First-principles data

With GLLB-SC, we obtain for cristobalite-type boron phosphate in No. 82 ((100) in-plane biaxial strain of +2%) an electron effective mass m* of 0.60 m_0.
With DFT (PBEsol), we obtain for trigonal W₂Ta in No. 164 (remark: doubtful) a Fermi velocity averaged over the Fermi surface of 7.744 10⁵ m/s.
Experimentally, CsCl (Pm-3m) has a formation enthalpy of -442.8 kJ/mol (298 K). With DFT (PBE), we obtain for B2 cesium chloride a formation energy of -1.97 eV/atom.
Experimentally, AlN (P63mc) has a = 3.111, c = 4.979 Å (wurtzite) and a density of 3.2 g/cm³ (theoretical density). Calculations on wurtzite aluminum nitride in No. 186 with DFT (PBEsol) yield an a of 3.114 Å, a length of lattice vector c of 4.984 Å, a mass density of 3.253 g/cc and an avg. NN distance rNN of 1.891 Å.
Calculations on cubic TiNiSb in No. 216 with DFT-LDA yield a DOS near EF (about ±0.2 eV) of 1.173 states/eV per atom and a Fermi velocity averaged over the Fermi surface of 2.410 10⁵ m/s.
With PBE+SOC, we obtain for D022 vanadium trialuminide in No. 139 a DOS near EF (about ±0.2 eV) of 0.198 states/eV per atom and a Fermi velocity averaged over the Fermi surface of 2.141 10⁵ m/s.
With HSE06 hybrid DFT, we obtain for cubic ordered Mg₂Si₀.₂₅Ge₀.₇₅ in No. 221 (remark: doubtful: it includes the strain energy of another functional's geometry) an energy of mixing ΔE_mix (reference states: Mg₂Si and Mg₂Ge, both in space group Fm-3m) of 0.041 meV/atom.
Experimentally, TiO2 (I41/amd) has a static permittivity of 31 (anatase). Calculations on anatase TiO2 in I41/amd with DFT (PBEsol) yield a static dielectric constant ε0 of 48.6.
With DFT (PBEsol), we obtain for rhombohedral ordered Zr₀.₅Ti₀.₅N in No. 160 a calculated E_gap of 0.00 eV.
Measurements on ZnSe (F-43m) find a hole mass of 0.6 m_e (density-of-states). Calculations on sphalerite zinc selenide with DFT (PBE) yield a reciprocal of the direction-averaged inverse hole effective mass of 0.219 m_0.
With LAK, we obtain for half-Heusler LuPtSb in No. 216 a calculated E_gap of 0.00 eV.
With PET-OMAD-S (machine-learned potential), we obtain for cubic ordered Mg₀.₂₅Zn₀.₇₅Te in No. 215 a formation energy of -0.50 eV/atom.